Calculated properties

| Compound | System | Method | Remark | Result |
|---|---|---|---|---|
| the gas-phase ligand exchange NbBr5 + Si2H6 → NbHBr4 + SiH3SiH2Br | - | r2SCAN-D4//ωB97X-D3(BJ) | not checked against measurements | ΔH of reaction at 298 K 21.1 kJ/mol |
| gas-phase reaction AlHCl2 → AlCl2 + H | - | PBE0-D3(BJ) | not checked against measurements | molar reaction enthalpy at 298 K 331.0 kJ/mol; entropy of reaction at 298 K and 1 bar 116 J/(mol K) |
| gas-phase reaction AsH2(nPr) → AsH3 + propene | - | r2SCAN-D4//PBE0-D3(BJ) | not checked against measurements | enthalpy change of the reaction at 298 K 88.4 kJ/mol |
| the gas-phase silylation Zn(C2H5)2 + SiH2Cl2 → Zn(SiHCl2)(C2H5) + C2H6 | - | PW6B95-D3(BJ)//ωB97X-D3(BJ) | not checked against measurements | ΔH of reaction at 298 K -56.1 kJ/mol |
| gas-phase reaction MoMe6 + NH3 → MoMe5(NH2) + CH4 | - | ωB97M-V//PBE0-D3(BJ) | not checked against measurements | enthalpy change of the reaction at 298 K -80.0 kJ/mol; Gibbs free energy of reaction at 298 K and 1 bar -82 kJ/mol; Gibbs free energy of reaction at 500 K and 1 bar -83 kJ/mol; Gibbs free energy of reaction at 700 K and 1 bar -83 kJ/mol |
| gas-phase reaction CHCF → CCF + H | - | PBE0-D3(BJ) | - | molar reaction enthalpy at 298 K 546.7 kJ/mol; entropy of reaction at 298 K and 1 bar 128 J/(mol K) |
| gas-phase reaction AlH2(dmap) → AlH2(CH3N(CH2)CH3) + CH3CHO | dmap: 1-dimethylamino-2-propoxide | r2SCAN+rVV10//PBE0-D3(BJ) | not checked against measurements | molar reaction enthalpy at 298 K 254.5 kJ/mol |
| protolysis reaction MoCl₅(g) + HN(CH₃)₂(g) → Mo(N(CH₃)₂)Cl₄(g) + HCl(g) | - | PBE0-D3(BJ)//ωB97X-D3(BJ) | the same calculation in ωB97M-V missed its lab check on transition metals' reaction enthalpies | ΔH of reaction at 298 K -38.4 kJ/mol |
| gas-phase reaction AlI3 + HF → AlFI2 + HI | - | ωB97M(2)//PBE0-D3(BJ) | - | enthalpy change of the reaction at 298 K -29.1 kJ/mol |
| gas-phase reaction SiEtF3 → SiHF3 + C2H4 | - | ωB97M(2)//PBE0-D3(BJ) | not checked against measurements | enthalpy change of the reaction at 298 K 143.8 kJ/mol |
| the gas-phase reaction MoBr5 + SiH4 → MoHBr4 + SiH3Br | - | ωB97M(2)//PBE0-D3(BJ) | not checked against measurements | enthalpy change of the reaction at 298 K -10.7 kJ/mol |
| gas-phase reaction CH3CH(CH3)CHC(CH3)CH3 → Hdmpd + H2 | Hdmpd: 2,4-dimethyl-1,3-pentadiene | ωB97M-V//PBE0-D3(BJ) | not checked against measurements | molar reaction enthalpy at 298 K 118.5 kJ/mol |
| the gas-phase reaction Al(CH3CH(CH2)CH3)F2 → Al(CH3)F2 + CH3CHCH2 | - | CCSD(T)//PBE0-D3(BJ) | the same calculation in ωB97M-V missed its lab check | molar reaction enthalpy at 298 K 76.2 kJ/mol |
| gas-phase reaction Hf(OEt)4 + HF → HfF(OEt)3 + EtOH | - | ωB97M(2)//PBE0-D3(BJ) | not checked against measurements | enthalpy change of the reaction at 298 K -44.2 kJ/mol |
| the gas-phase reaction Se(NEtMe)2 + H2O → Se(NEtMe)(OH) + HNEtMe | - | PBE0-D3(BJ) | not checked against measurements | enthalpy change of the reaction at 298 K 23.3 kJ/mol; entropy of reaction at 298 K and 1 bar 35 J/(mol K) |
| gas-phase reaction SiMe3(OMe) + NH3 → SiMe2(NH2)(OMe) + CH4 | - | r2SCAN-D4//PBE0-D3(BJ) | - | enthalpy change of the reaction at 298 K -67.8 kJ/mol |
| the gas-phase reaction IrCp(C2H4)2 + NH3 → Ir(NH2)(C2H4)2 + CpH | - | ωB97M(2)//PBE0-D3(BJ) | not checked against measurements | enthalpy change of the reaction at 298 K 245.6 kJ/mol |
| gas-phase reaction cyclo[C(CCH)CHCHCHCHCH] → cyclo[C(CCH)CHCCCHCH] + H2 | - | optB88-vdW//PBE0-D3(BJ) | not checked against measurements | molar reaction enthalpy at 298 K 367.3 kJ/mol |
| gas-phase reaction Ru(C2H5)Cp(CO)2 + Si(O)(OSiH3)3 → Ru(C2H4)Cp(CO)2 + Si(OH)(OSiH3)3 | second reactant: a molecular model of a non-bridging oxygen, which is an Si-O radical; surface modeled: silica | PBE0-D3(BJ)//ωB97X-D3(BJ) | not checked against measurements | ΔH of reaction at 298 K -126.4 kJ/mol |
| gas-phase reaction CH3CHCCCH2 → CH3CCCCH + H2 | - | RPBE//PBE0-D3(BJ) | not checked against measurements | molar reaction enthalpy at 298 K 130.4 kJ/mol |
| gas-phase reaction SiH3(NCO) → SiH2 + HNCO | - | ωB97M-V//PBE0-D3(BJ) | not checked against measurements | enthalpy change of the reaction at 298 K 304.2 kJ/mol; Gibbs free energy of reaction at 298 K and 1 bar 262 kJ/mol; Gibbs free energy of reaction at 500 K and 1 bar 231 kJ/mol; Gibbs free energy of reaction at 700 K and 1 bar 200 kJ/mol |
| gas-phase reaction Nb(OtBu)5 + H2O → Nb(OH)(OtBu)4 + tBuOH | - | r2SCAN-D4//PBE0-D3(BJ) | not checked against measurements | enthalpy change of the reaction at 298 K -3.1 kJ/mol |
| gas-phase reaction cyclo[C(CH2CH3)(SiI3)CHCHCHCH] → cyclo[C(CHCH3)CHCHCHCH] + SiHI3 | - | CCSD(T)//PBE0-D3(BJ) | not checked against measurements | molar reaction enthalpy at 298 K 128.2 kJ/mol |
| the gas-phase ligand exchange MoO2Cl2 + Al(C2H5)3 → MoO2(C2H5)Cl + Al(C2H5)2Cl | - | ωB97M-V//ωB97X-D3(BJ) | not checked against measurements | ΔH of reaction at 298 K -69.9 kJ/mol; ΔG of reaction at 100 °C and 1 bar -74.8 kJ/mol; ΔG of reaction at 200 °C and 1 bar -76.2 kJ/mol; ΔG of reaction at 300 °C and 1 bar -77.7 kJ/mol; ΔG of reaction at 400 °C and 1 bar -79.2 kJ/mol |
| metathesis reaction SiHCl₃ + SiH₂I₂ → SiHCl₂I + SiH₂ClI in the gas phase | - | PW6B95-D3(BJ)//ωB97X-D3(BJ) | not checked against measurements | ΔH of reaction at 298 K 6.0 kJ/mol |
| formation of NbCl₄ and HCl from NbCl₅ and a free H atom via gas-phase abstraction | - | r2SCAN-D4//ωB97X-D3(BJ) | the same calculation in ωB97M-V missed its lab check on transition metals' reaction enthalpies | ΔH of reaction at 298 K -120.2 kJ/mol |
| gas-phase reaction Pt(acac)2 → Pt(acac)(CH3) + CH3C(O)CHCO | acac: acetylacetonate | ωB97M(2)//PBE0-D3(BJ) | not checked against measurements | molar reaction enthalpy at 298 K 315.7 kJ/mol |
| gas-phase reaction Te(OtBu)2 + H2O → Te(OH)(OtBu) + tBuOH | - | CCSD(T)//PBE0-D3(BJ) | not checked against measurements | enthalpy change of the reaction at 298 K 16.3 kJ/mol |
| the gas-phase reaction Ru(EtCp)2 + Si(NH2)4 → Ru(NHSi(NH2)3)(EtCp) + EtCpH | second reactant: a molecular model of an amino group; surface modeled: silicon nitride; EtCpH: 1-ethylcyclopentadiene | r2SCAN-D4//ωB97X-D3(BJ) | not checked against measurements; the new group bends back onto the metal, which a surface may not allow | ΔH of reaction at 298 K 197.8 kJ/mol |
| gas-phase reaction Si(vinyl)(OMe)3 → SiH(OMe)3 + C2H2 | - | CCSD(T)//PBE0-D3(BJ) | not checked against measurements | enthalpy change of the reaction at 298 K 181.2 kJ/mol |
| gas-phase reaction Mo(NtBu)2(OiPr)2 → Mo(NtBu)2H(OiPr) + Me2CO | - | r2SCAN-D4//PBE0-D3(BJ) | not checked against measurements | enthalpy change of the reaction at 298 K 147.2 kJ/mol |
| the gas-phase reaction SbH2(NiPr2) → SbH2(NHiPr) + propene | - | ωB97M-V//PBE0-D3(BJ) in PySCF | not checked against measurements | enthalpy change of the reaction at 298 K 62.7 kJ/mol |